Computed values

1. HfO2 [Pca21], Lu on Hf's site, charge 0, spin 1/2, about C1 symmetry, nucleus: Hf with 7 O at 2.03 to 2.24 Å, 2.24 Å from the atom with the most spin: r²SCAN on HSE06 geometries (remark: a lower, rearranged state exists; the defect's images may have set the spin's place; the electron may be partly the host's own; the isotropic part lacks core polarization) isotropic hyperfine coupling constant of ¹⁷⁷Hf -8.22 MHz, axial part (A∥ − A_iso)/2 of the ¹⁷⁷Hf hyperfine tensor 0.40 MHz
2. hafnium zirconate [Pc], (C_O–Ta_Hf) defect complex, polar orthorhombic phase, Hf and Zr in alternate (001) planes, charge 0, spin 1/2, on the O site with 2 Hf and 1 Zr at a mean 2.11 Å, about C1 symmetry, nucleus: Hf with 6 O at 2.05 to 2.25 Å and 1 C at 2.23 Å, 2.23 Å from the atom with the most spin: PBEsol on HSE06 geometries (remark: hardly checked against measurements for such a metal; this charge is never the stable one; the isotropic part lacks core polarization) isotropic hyperfine coupling constant of ¹⁷⁷Hf -8.95 MHz, axial part (A∥ − A_iso)/2 of the ¹⁷⁷Hf hyperfine tensor 0.58 MHz